| compound | system | method | remark | result |
|---|---|---|---|---|
| amorphous SiO2 with 4.1 F per nm² | ligand transfer F* + GaCl3 → Cl* + GaFCl2, which hands Cl to a top Si atom (originally bonded to 3 O and 1 F), 1.45 nm² cell | ωB97M-V//r2SCAN+rVV10 with a CCSD(T) cluster correction | not checked against measurements; one patch of a glass that a learned potential made; the surface is metastable, as it has a lower form | adsorption energy before reaction (negative if bound) -0.64 eV; ΔE (separated reactants → separated products) 0.96 eV; energy of the adsorbed product state with respect to the separated reactants -0.04 eV; E_des of the gaseous product 1.00 eV |
| Si(100)-(2×1) passivated with one Cl per dimer atom (two per dimer) | etch step Cl(g) → Cl (on its neighbour Si), with none of the surface's bonds parted (the first reaction of Cl• near the Si-Si back bond of (*Si)2(*SiCl)SiCl; doped with As; As in place of a subsurface Si, two bonds from the site), surface area of 1.18 nm² per cell | RPBE//r2SCAN+rVV10 | not checked against measurements; without the halogen atom's spin-orbit coupling | adsorption energy before reaction (negative if bound) -0.63 eV |
| clean GaN(10-10) surface | reaction SiH2Cl2(g) → SiH2Cl* + Cl* (dissociative adsorption; SiH2Cl goes to the Ga atom and Cl to the N atom) at two top atoms that face each other across a trough (bare Ga and bare N), A = 1.32 nm² per surface cell | ωB97M-V//r2SCAN+rVV10 | not checked against measurements | adsorption energy before reaction (negative if bound) -0.80 eV; E(product) − E(separated reactants) 1.03 eV |
| Si₀.₅Ge₀.₅(100)-(2×1) surface, each dimer atom capped by one Cl | etch step (*Ge)(*Si)SiCl2 + Cl(g) → (*Ge)SiCl3 + *Si• (Cl• breaking the Si-Si back bond; once the site has reacted with 1 Cl2), surface area of 1.22 nm² per cell | RPBE//r2SCAN+rVV10 | not checked against measurements; includes the strain of a crowded layer; one random arrangement of the alloy; without the halogen atom's spin-orbit coupling | adsorption energy before reaction (negative if bound) -0.15 eV |
| bare Ge(100)-p(2×2), buckled-dimer reconstruction | reaction ZnEt2 → ZnEt* + Et* (dissociative adsorption), A = 1.28 nm² per surface cell | rev-vdW-DF2//r2SCAN+rVV10 | not checked against measurements | adsorption energy before reaction (negative if bound) -0.65 eV; E(product) − E(separated reactants) -1.90 eV; reaction energy for the lowest-energy site found, from separated reactants to product -1.97 eV |
| β-Si₃N₄(0001) surface with 6.0 NH₂/nm² and 6.0 NH/nm² | reaction N-Zr(NH2)(NMe2)2* + NH3 → N-Zr(NH2)2(NMe2)* + HNMe2 (co-reactant's ligand exchange; following N-H* + Zr(NMe2)4 → N-Zr(NMe2)3* + HNMe2 and then N-Zr(NMe2)3* + NH3 → N-Zr(NH2)(NMe2)2* + HNMe2; the grafted Zr is bonded to one NH and one NH2 of the surface), in-plane supercell area of 1.50 nm² | rev-vdW-DF2//r2SCAN+rVV10 | not checked against measurements; includes a rearrangement of the surface | reactant adsorption energy (negative if bound) -0.52 eV |
| GaF3(01-12) at its fivefold site | ligand transfer F* + GeCl4 → Cl* + GeFCl3, which hands Cl to a top Ga atom (originally bonded to 5 F), 2.01 nm² cell | RPBE//r2SCAN+rVV10 | not checked against measurements | adsorption energy before reaction (negative if bound) 0.42 eV; energy of the adsorbed product state with respect to the separated reactants 0.84 eV |
| hydroxyl-covered α-Al₂O₃(0001) surface bearing 15.3 bridging OH groups nm⁻² | reaction O-H* + V(NMe2)4 → O-V(NMe2)3* + HNMe2 (first ligand exchange), A = 1.37 nm² per surface cell | RPBE//r2SCAN+rVV10 | not checked against measurements | adsorption energy before reaction (negative if bound) 0.50 eV; energy of the separated products relative to the separated reactants 0.79 eV; overall reaction energy at the best site found, separated reactants to separated products 0.68 eV; pre-desorption reaction energy, from separated reactants to adsorbed products 0.97 eV; product desorption energy -0.18 eV |
| HfF₄(100) slab | ligand transfer F* + HCOOH → HCOO* + HF, which hands HCOO to a top Hf atom (originally bonded to 6 F), surface area of 1.52 nm² per cell | RPBE//r2SCAN+rVV10 | not checked against measurements | adsorption energy before reaction (negative if bound) -0.66 eV; energy of the adsorbed product state with respect to the separated reactants 0.29 eV; energy change of reaction at infinite separation of reactants and products, using the lowest-energy form of the surface found 0.35 eV |